First-principles data

InGaZnO$_{4}$ in the amorphous state, Ga atom (neighbours O at 1.84, 1.85, 1.88 and 1.89 Å; nearest metal Ga at 3.06 Å; 2.32 Å from the defect) at interstitial H (charge 0; as H on metal; nearest metals Zn at 2.0 Å, Ga at 2.3 Å, Ga at 2.5 Å, Zn at 2.6 Å and Zn at 2.7 Å) by HSE06 on r2SCAN geometries (remark: a learned potential made the glass; the structure isn't a minimum in HSE06; this method's Ga and In couplings were 30 to 70% too small in two measured radicals; the isotropic part lacks core polarization; this form is never the stable one in HSE06) => isotropic component of the ⁶⁹Ga hyperfine coupling tensor -63.9 MHz, principal ⁶⁹Ga hyperfine coupling constant of smallest magnitude -62.4 MHz, principal ⁶⁹Ga HFCC (middle in magnitude) -64.0 MHz, largest-magnitude ⁶⁹Ga A-tensor principal component -65.2 MHz
amorphous gallium zinc oxide with an atomic Ga:Zn ratio of 5:1, Ga atom (neighbours O at 1.88, 1.88 and 1.89 Å; nearest metal Ga at 2.80 Å; 2.16 Å from the defect) with the most spin in its sphere at an O vacancy holding one H (charge 0; as H on metal; the missing O was bonded to 3 Ga; nearest metals Ga at 1.7 Å, Ga at 2.2 Å, Ga at 2.4 Å, Ga at 3.1 Å and Zn at 3.5 Å) by HSE06 on r2SCAN geometries (remark: not checked against measurements; a learned potential made the glass; this method's Ga and In couplings were 30 to 70% too small in two measured radicals; the isotropic part lacks core polarization; this form is never the stable one in HSE06) => isotropic component of the ⁶⁹Ga hyperfine coupling tensor 3895 MHz, principal ⁶⁹Ga hyperfine coupling constant of smallest magnitude 3814 MHz, principal ⁶⁹Ga HFCC (middle in magnitude) 3816 MHz, largest-magnitude ⁶⁹Ga A-tensor principal component 4054 MHz
Ga$_{2}$O$_{3}$ in the amorphous state, Ga atom (neighbours O at 1.84, 1.86 and 1.89 Å; H at 1.81 Å; nearest metal Ga at 2.73 Å; 1.75 Å from the defect) at an O vacancy holding one H (charge 0; as H on metal; the missing O was bonded to 3 Ga; nearest metals Ga at 1.7 Å, Ga at 1.8 Å, Ga at 1.9 Å, Ga at 3.3 Å and Ga at 3.3 Å) by r²SCAN (remark: not checked against measurements; a learned potential made the glass; this method's Ga and In couplings were 30 to 70% too small in two measured radicals; the isotropic part lacks core polarization; this form is never the stable one in HSE06) => isotropic component of the ⁶⁹Ga hyperfine coupling tensor 329 MHz, principal ⁶⁹Ga hyperfine coupling constant of smallest magnitude 306 MHz, principal ⁶⁹Ga HFCC (middle in magnitude) 308 MHz, largest-magnitude ⁶⁹Ga A-tensor principal component 373 MHz
amorphous Ga-Zn oxide (Ga:Zn = 1:1), Ga atom (neighbours O at 1.84, 1.85, 1.87 and 1.87 Å; nearest metal Ga at 2.89 Å; 4.46 Å from the defect) at an O vacancy (charge +1; the missing O was bonded to 3 Ga; nearest metals Ga at 1.9 Å, Ga at 2.3 Å, Zn at 2.8 Å, Ga at 3.0 Å and Zn at 3.4 Å) by HSE06 on r2SCAN geometries (remark: not checked against measurements; a learned potential made the glass; this method's Ga and In couplings were 30 to 70% too small in two measured radicals; the isotropic part lacks core polarization; this form is never the stable one in HSE06) => isotropic component of the ⁶⁹Ga hyperfine coupling tensor 59.6 MHz, principal ⁶⁹Ga hyperfine coupling constant of smallest magnitude 57.3 MHz, principal ⁶⁹Ga HFCC (middle in magnitude) 57.4 MHz, largest-magnitude ⁶⁹Ga A-tensor principal component 64.1 MHz